{"formula": "bilayer with LaOBr on top of PdS2", "xc": "r2SCAN+rVV10 with HSE06 band edges", "ΔE_c (LaOBr relative to PdS2) [eV]": 1.60}
{"formula": "bilayer with Mo0.25W0.75Se2 on top of MoSeTe", "xc": "r2SCAN+rVV10 with HSE06 band edges", "ΔE_c (Mo0.25W0.75Se2 relative to MoSeTe) [eV]": -0.171}
{"formula": "bilayer with PtS2 on top of MoTe2", "xc": "r2SCAN+rVV10 with HSE06 band edges", "ΔE_c (PtS2 relative to MoTe2) [eV]": -0.412}
{"formula": "bilayer with SnS2 on top of PbBi2Te4", "xc": "r2SCAN+rVV10 with HSE06 band edges", "ΔE_c (SnS2 relative to PbBi2Te4) [eV]": 0.222}
{"formula": "bilayer with YOBr on top of HfS3", "xc": "r2SCAN+rVV10 with HSE06 band edges", "ΔE_c (YOBr relative to HfS3) [eV]": 2.47}
{"formula": "MoSe2 on ZrSSe", "xc": "r2SCAN+rVV10 with HSE06 band edges", "ΔE_c (MoSe2 relative to ZrSSe) [eV]": 1.08}
{"formula": "MoS2 on Mo0.75W0.25Te2", "xc": "r2SCAN+rVV10 with HSE06 band edges", "ΔE_c (MoS2 relative to Mo0.75W0.25Te2) [eV]": -0.436}
{"formula": "bilayer with HfNI on top of BiClTe", "xc": "r2SCAN+rVV10 with HSE06 band edges", "ΔE_c (HfNI relative to BiClTe) [eV]": 0.552}
{"formula": "bilayer with GeS on top of MoTe2", "xc": "r2SCAN+rVV10 with HSE06 band edges", "ΔE_c (GeS relative to MoTe2) [eV]": 0.641}
{"formula": "bilayer with MoS2 on top of MoSTe", "xc": "r2SCAN+rVV10 with HSE06 band edges", "ΔE_c (MoS2 relative to MoSTe) [eV]": -0.806}
{"formula": "bilayer with GaS on top of BiBrTe", "xc": "r2SCAN+rVV10 with HSE06 band edges", "ΔE_c (GaS relative to BiBrTe) [eV]": 1.02}
{"formula": "bilayer with CdI2 on top of PtSeS", "xc": "r2SCAN+rVV10 with HSE06 band edges", "ΔE_c (CdI2 relative to PtSeS) [eV]": 0.994}
{"formula": "bilayer with ZrS3 on top of WTeSe", "xc": "r2SCAN+rVV10 with HSE06 band edges", "ΔE_c (ZrS3 relative to WTeSe) [eV]": -0.656}
{"formula": "PtSeTe on BiClTe", "xc": "r2SCAN+rVV10 with HSE06 band edges", "ΔE_c (PtSeTe relative to BiClTe) [eV]": 0.700}
{"formula": "MoSTe on Mo0.75W0.25Te2", "xc": "r2SCAN+rVV10 with HSE06 band edges", "ΔE_c (MoSTe relative to Mo0.75W0.25Te2) [eV]": 0.380}
{"formula": "bilayer with WSi2N4 on top of Mo0.75W0.25Te2", "xc": "r2SCAN+rVV10 with HSE06 band edges", "ΔE_c (WSi2N4 relative to Mo0.75W0.25Te2) [eV]": 0.650}